Simulation summary

With r²SCAN+rVV10, we obtain for orthorhombic SiS2 a magnetization M of 0.00 μB per atom.